Simulation summary

orthorhombic Mo2Ni9Ti (No. 69) | PBEsol | average volume per atom: 11 Å³/atom